formula & case & method & remark & energy of adsorption, negative when adsorption is favorable [eV] \\
\hline
SO2/hydroxylated m-HfO2(-111), OH density 2.3 nm⁻² terminal and 2.3 nm⁻² bridging & molecularly adsorbed at 0.76 per nm² & rev-vdW-DF2//r2SCAN+rVV10 & not checked against measurements & -1.29 \\